Computed values

VWGe4 (P4/mmm), (101) surface, 9.1 Å film
functional: rev-vdW-DF2
average DOS within approximately ±0.2 eV of the Fermi level: 0.637 states/eV per atom

FePdTe2 (#164)
functional: PBEsol
average DOS within approximately ±0.2 eV of the Fermi level: 0.884 states/eV per atom
average band velocity magnitude at E_F: 3.110 10⁵ m/s
spin polarization P close to the Fermi level: -14.70 %
largest atomic spin magnetic moment: 0.543 μ_B

Co2Ni7 (P-31m)
functional: LDA
average DOS within approximately ±0.2 eV of the Fermi level: 1.303 states/eV per atom
spin polarization P close to the Fermi level: -75.40 %
largest atomic spin magnetic moment: 1.591 μ_B

Nb8Rh(110) surface (#139), d_slab = 20.5 Å
functional: HSE06
average DOS within approximately ±0.2 eV of the Fermi level: 0.735 states/eV per atom

IrMnTaTi, film with its surfaces parallel to the (110) planes, around 9 angstroms thick, outermost iridium swapped out for platinum
functional: LDA
average DOS within approximately ±0.2 eV of the Fermi level: 0.620 states/eV per atom

Fe2Mn4Ni3Pt(110) surface (#99), d_slab = 6.0 Å
functional: PBEsol
remark: doubtful: the cells may be in different spin or electronic states, so their differences needn't come from the stated change
average DOS within approximately ±0.2 eV of the Fermi level: 1.177 states/eV per atom
spin polarization P close to the Fermi level: 21.53 %

SnTe4Y4(010) surface (#12), d_slab = 6.4 Å
functional: PBEsol
average DOS within approximately ±0.2 eV of the Fermi level: 0.673 states/eV per atom

AuNi6Zn5(001) surface (#10), d_slab = 18.7 Å
functional: PBEsol
average DOS within approximately ±0.2 eV of the Fermi level: 0.444 states/eV per atom

AgCu2Sn4, film with its surfaces parallel to the (10-11) planes, ~7 Å thick, indexed on the ordered crystal's axes, outermost Sn replaced by In
functional: r2SCAN
remark: doubtful
average DOS within approximately ±0.2 eV of the Fermi level: 0.512 states/eV per atom

CoPdPt4(110) surface (#123), d_slab = 7.7 Å
functional: r2SCAN
average DOS within approximately ±0.2 eV of the Fermi level: 1.049 states/eV per atom
spin polarization P close to the Fermi level: -21.03 %
largest atomic spin magnetic moment: 2.294 μ_B

CoNiPd(100) surface (#12), d_slab = 15.9 Å
functional: r2SCAN+rVV10
average DOS within approximately ±0.2 eV of the Fermi level: 0.844 states/eV per atom
spin polarization P close to the Fermi level: -68.92 %
largest atomic spin magnetic moment: 2.144 μ_B

AlIr3V2 (#123)
functional: HSE06
average DOS within approximately ±0.2 eV of the Fermi level: 0.583 states/eV per atom

SnTa8 (#139)
functional: r2SCAN+SOC
average DOS within approximately ±0.2 eV of the Fermi level: 1.020 states/eV per atom

tetragonal yttrium disilicide(110) surface, d_slab = 5.5 Å
functional: HSE06
average DOS within approximately ±0.2 eV of the Fermi level: 0.333 states/eV per atom

Rh6ScZr5(010) surface (#65), d_slab = 6.9 Å
functional: r2SCAN
average DOS within approximately ±0.2 eV of the Fermi level: 0.596 states/eV per atom

Ge2LaPt(001) surface (#63), d_slab = 11.0 Å
functional: HSE06
average DOS within approximately ±0.2 eV of the Fermi level: 0.412 states/eV per atom

In3Ru, film with its surfaces parallel to the (100) planes, around 7 angstroms thick, outermost indium swapped out for lead
functional: LDA
average DOS within approximately ±0.2 eV of the Fermi level: 0.808 states/eV per atom

AlGa2Ru3, film with its surfaces parallel to the (010) planes, around 13 Å thick, {110} surface in the parent cubic setting, substitutional Ge on the outermost Ga sites
functional: vdW-DF3-opt1
average DOS within approximately ±0.2 eV of the Fermi level: 0.845 states/eV per atom

Ir6Ta7(10-11) surface (#166), d_slab = 8.9 Å
functional: r2SCAN
average DOS within approximately ±0.2 eV of the Fermi level: 0.919 states/eV per atom

CGaZr2(11-20) surface (#166), d_slab = 6.6 Å
functional: LDA
average DOS within approximately ±0.2 eV of the Fermi level: 0.789 states/eV per atom

MgNiSi(010) surface (#62), d_slab = 5.9 Å
functional: TM
average DOS within approximately ±0.2 eV of the Fermi level: 0.442 states/eV per atom

Bi2HgSn2 (#2)
functional: LDA
average DOS within approximately ±0.2 eV of the Fermi level: 0.480 states/eV per atom

P6Sc5Y(010) surface (#12), d_slab = 16.9 Å
functional: N12
average DOS within approximately ±0.2 eV of the Fermi level: 0.214 states/eV per atom

Fe6Ge4Mg, film with its surfaces parallel to the (0001) planes, ~13 Å thick, indexed on the ordered crystal's axes, outermost Ge replaced by Si
functional: r2SCAN
average DOS within approximately ±0.2 eV of the Fermi level: 0.492 states/eV per atom
spin polarization P close to the Fermi level: -7.17 %
largest atomic spin magnetic moment: 2.569 μ_B

Y8IrZn2 (C2/m), (110) surface, 4.8 Å film
functional: HSE06
average DOS within approximately ±0.2 eV of the Fermi level: 0.820 states/eV per atom

AuCu2Sn4, film with its surfaces parallel to the (0001) planes, ~9 Å thick, indexed on the ordered crystal's axes, outermost Sn replaced by Pb
functional: HSE06
average DOS within approximately ±0.2 eV of the Fermi level: 0.353 states/eV per atom

AlMoTiW(110) surface (#216), d_slab = 4.4 Å
functional: HSE06
average DOS within approximately ±0.2 eV of the Fermi level: 0.885 states/eV per atom

PdSn4(101) surface (#125), d_slab = 8.5 Å
functional: LDA
average DOS within approximately ±0.2 eV of the Fermi level: 0.372 states/eV per atom

Hf2MgZr (#99)
functional: HSE06
average DOS within approximately ±0.2 eV of the Fermi level: 0.832 states/eV per atom
average band velocity magnitude at E_F: 3.252 10⁵ m/s

Ag2Pt7(0001) surface (#162), d_slab = 13.8 Å
functional: SCAN+rVV10
average DOS within approximately ±0.2 eV of the Fermi level: 1.106 states/eV per atom

Ca4Ga2Al (R-3m), (0001) surface, 16.7 Å film
functional: PBEsol
average DOS within approximately ±0.2 eV of the Fermi level: 0.564 states/eV per atom

C3Hf4N(110) surface (#123), d_slab = 9.2 Å
functional: r2SCAN
average DOS within approximately ±0.2 eV of the Fermi level: 0.159 states/eV per atom